DFT results

LaY5As6 (space group C2/m) by MS2 → D(E) averaged from about 0.4 eV below to about 0.4 eV above E_F 0.105 states/eV per atom
ThCr2Si2-type Rh₂BaAs₂, (101) slab, thickness t = 7.7 Å by r2SCAN meta-GGA → average nearest-neighbor distance 2.571 Å, slab thickness between the outermost nuclei 6.627 Å, closest atom–atom distance 2.351 Å
Bi₂SSeTe (space group P2₁/m) by HSE06+D3 → calculated bandgap energy 0.79 eV
In3Ga2PAs4 (space group Cm) by DFT (PBEsol) → θ_D from elastic constants 280.0 K